Simulation summary

Crystal, Space group, Case, Method, Remark, Result
LaCo2Ga5, Immm, "(010) surface, 17.1 Å film", PBEsol, -, density of states within about 0.2 eV of the Fermi level 0.539 states/eV per atom
TaNbMoP3, Amm2, "(010) surface, 8.1 Å film", r²SCAN, "doubtful: the cells may differ in a second way, such as a distortion that only some of them made, so their differences needn't come from the stated change", density of states within about 0.2 eV of the Fermi level 0.613 states/eV per atom
TiTaW2, "F-43m, no. 216", "(110) surface plane, 4.5 Å film", r²SCAN, -, density of states within about 0.2 eV of the Fermi level 1.325 states/eV per atom
Zr2MoAu, "P4/mmm, no. 123", "(110) surface plane, 9.6 Å film", r²SCAN, -, density of states within about 0.2 eV of the Fermi level 0.835 states/eV per atom
Ru2BiO6, "P-31m, no. 162", "(11-20) surface plane, 5.2 Å film", PBEsol, -, density of states within about 0.2 eV of the Fermi level 0.695 states/eV per atom
TiFeIrGa, "F-43m, no. 216", "(110) surface plane, 4.2 Å film", vdW-DF2, -, density of states within about 0.2 eV of the Fermi level 0.985 states/eV per atom; spin polarisation near the Fermi level -47.48 %; largest spin moment on one atom 1.622 μB
Co8Sn, "I4/mmm, no. 139", "(100) surface plane, 11.3 Å film", PBEsol, -, density of states within about 0.2 eV of the Fermi level 1.149 states/eV per atom; spin polarisation near the Fermi level -65.88 %; largest spin moment on one atom 1.790 μB
Ag4Cu3, "C2/m, no. 12", "(001) surface plane, 22.6 Å film", r2SCAN+D4, -, density of states within about 0.2 eV of the Fermi level 0.289 states/eV per atom
Ca2Rh, "Fm-3m, no. 225", "(111) surface plane, 7.9 Å film", HSEsol, -, density of states within about 0.2 eV of the Fermi level 0.617 states/eV per atom
MnFe2Ga, Fm-3m, -, LDA, not the ground state, density of states within about 0.2 eV of the Fermi level 0.529 states/eV per atom; mean Fermi velocity 1.485 10⁵ m/s; spin polarisation near the Fermi level 74.62 %; largest spin moment on one atom 2.294 μB
Ca5Ag4Zn, P4/mmm, "(101) surface, 14.3 Å film", BEEF-vdW, -, density of states within about 0.2 eV of the Fermi level 0.709 states/eV per atom
ZrRuCoGa, "F-43m, no. 216", "(110) surface plane, 6.5 Å film", LDA, doubtful, density of states within about 0.2 eV of the Fermi level 0.833 states/eV per atom
Ag3Cu, P4/nmm, "(100) surface, 7.1 Å film", PBEsol, -, density of states within about 0.2 eV of the Fermi level 0.299 states/eV per atom
PtNi2Cu3, "P-6m2, no. 187", "(11-20) surface plane, 6.4 Å film", HISS, -, density of states within about 0.2 eV of the Fermi level 0.241 states/eV per atom; spin polarisation near the Fermi level -10.14 %; largest spin moment on one atom 1.026 μB
Ba2SnBi2, "Immm, no. 71", "(001) surface plane, 10.2 Å film", r2SCAN+SOC, -, density of states within about 0.2 eV of the Fermi level 0.632 states/eV per atom
CoPd2, "I4/mmm, no. 139", "(001) surface plane, 22.2 Å film", r²SCAN, -, density of states within about 0.2 eV of the Fermi level 0.698 states/eV per atom; spin polarisation near the Fermi level -56.60 %; largest spin moment on one atom 2.262 μB
MgHfBi, P4/nmm, "(100) surface, 8.7 Å film", HISS+SOC, -, density of states within about 0.2 eV of the Fermi level 0.266 states/eV per atom
LaN2, Fm-3m, "(110) surface, 4.1 Å film", r²SCAN, -, density of states within about 0.2 eV of the Fermi level 0.737 states/eV per atom
Ti4VN4, "I4/m, no. 87", "(001) surface plane, 8.4 Å film", PBEsol, -, density of states within about 0.2 eV of the Fermi level 0.491 states/eV per atom
VSn2S6, "R-3, no. 148", -, r2SCAN+D3(BJ), -, density of states within about 0.2 eV of the Fermi level 0.361 states/eV per atom
La2C2O, "C2/c, no. 15", "(010) surface plane, 8.6 Å film", HSE12s, -, density of states within about 0.2 eV of the Fermi level 0.174 states/eV per atom
NbW2, "P-3m1, no. 164", "(10-10) surface plane, 15.6 Å film", rev-vdW-DF2, -, density of states within about 0.2 eV of the Fermi level 0.692 states/eV per atom
TiV5W6, "Immm, no. 71", "(001) surface plane, 6.5 Å film", PBEsol, -, density of states within about 0.2 eV of the Fermi level 1.121 states/eV per atom
ordered W0.1Mo0.9, "P4/mmm, no. 123", "(110) surface plane, 8.9 Å film", r²SCAN, doubtful, density of states within about 0.2 eV of the Fermi level 0.858 states/eV per atom